Computed values

PbTl2MoWO8 [R3m, #160]; DFT-HSE06; formation energy: -1.7 eV/atom
ScSi2 (scandium disilicide) [I4/mmm, #139]; rSCAN (remark: doubtful: it includes the strain energy of another functional's geometry); energy relative to the Cmcm structure: 272.3 meV/atom
Ag6SnSO8 [I41/amd, #141]; MACE-MPA-0 (machine-learned potential); formation energy: -0.8 eV/atom
C16H12O2 [P21, #4]; r2SCAN+D3(BJ)-ATM (remark: doubtful); hole mass (harmonic mean over directions): 3.648 m_e